Computed values

* CaY4Pt5 [P4/mmm]: HSE06 N(E) within ~0.2 eV of EF 0.407 states/eV per atom
* Co3FeGe (001) surface [Cmcm, No. 63], 5.9 Å thick film: r²SCAN N(E) within ~0.2 eV of EF 0.603 states/eV per atom, spin polarization near EF -41.20 %, maximum local spin moment 3.177 μB
* TaMo [C2/m], (100) surface, 4.0 Å film: GGA-PBEsol N(E) within ~0.2 eV of EF 1.256 states/eV per atom
* Au2Ag7 [P-62m]: r²SCAN+SOC N(E) within ~0.2 eV of EF 0.242 states/eV per atom
* AlZnCa4 (110) surface [P4/mmm, No. 123], 5.2 Å thick film: HSE06 (remark: doubtful) N(E) within ~0.2 eV of EF 0.662 states/eV per atom
* Zn2Pd3Nb (110) surface [P4/mmm, No. 123], 8.0 Å thick film: GGA-PBEsol N(E) within ~0.2 eV of EF 0.568 states/eV per atom
* TaTi2Ge6 (001) surface [C222, No. 21], 20.2 Å thick film: rev-vdW-DF2 N(E) within ~0.2 eV of EF 0.552 states/eV per atom
* IrTa3Zr2 (10-10) surface [P63/mmc, No. 194], 14.3 Å thick film: TASK N(E) within ~0.2 eV of EF 0.797 states/eV per atom
* Ga2Ni2Ca [P4/nmm, No. 129]: r²SCAN N(E) within ~0.2 eV of EF 0.583 states/eV per atom
* SnNi2La2 (100) surface [P4/mbm, No. 127], 7.5 Å thick film: GGA-PBEsol (remark: doubtful) N(E) within ~0.2 eV of EF 0.743 states/eV per atom
* AlIrSc2 [P4/mmm, No. 123]: HSE06 (remark: doubtful: the k-mesh, or the interpolation on it, may be too coarse) N(E) within ~0.2 eV of EF 0.279 states/eV per atom
* B11 TiAu [P4/nmm], (100) surface, 9.9 Å film: r²SCAN+SOC N(E) within ~0.2 eV of EF 0.765 states/eV per atom
* tetra-auricupride (CuAu), (101) facet, 6.6 Å thick film: WC N(E) within ~0.2 eV of EF 0.307 states/eV per atom
* AlNi2V [P4/mmm, No. 123]: r²SCAN N(E) within ~0.2 eV of EF 0.881 states/eV per atom, ⟨vF⟩ 3.326 10⁵ m/s
* HfSbSe4 [C2/m], sheet, 2 layers: r²SCAN+D3(BJ) N(E) within ~0.2 eV of EF 0.321 states/eV per atom
* VNb5 (010) surface [C2/m, No. 12], 6.8 Å thick film: HSE12s (remark: doubtful) N(E) within ~0.2 eV of EF 1.034 states/eV per atom
* Mo6WNb2 [C2/m, No. 12]: HSE03 N(E) within ~0.2 eV of EF 0.432 states/eV per atom
* Zr8N3O2 [C2/m], (110) surface, 11.0 Å film: r²SCAN+D3(BJ)-ATM N(E) within ~0.2 eV of EF 0.587 states/eV per atom
* SnGaHf4N2 (11-20) surface [P-6m2, No. 187], 8.0 Å thick film: r²SCAN N(E) within ~0.2 eV of EF 0.388 states/eV per atom
* ordered Zr0.5Ti0.5Si (100) surface [Pmn21, No. 31], 3.7 Å thick film: GGA-PBEsol N(E) within ~0.2 eV of EF 0.752 states/eV per atom
* UPTe (100) surface [I4/mmm, No. 139], 4.0 Å thick film: r²SCAN N(E) within ~0.2 eV of EF 0.675 states/eV per atom, spin polarization near EF 87.63 %, maximum local spin moment 2.448 μB
* Rh3Ti, (111)-oriented film, around 13 Å in thickness: LDA N(E) within ~0.2 eV of EF 1.024 states/eV per atom
* Rb2WBr6 [Fm-3m], (111) surface, 11.9 Å film: GGA-PBEsol N(E) within ~0.2 eV of EF 1.185 states/eV per atom
* InZnSc [P-62m, No. 189]: MS1 N(E) within ~0.2 eV of EF 0.650 states/eV per atom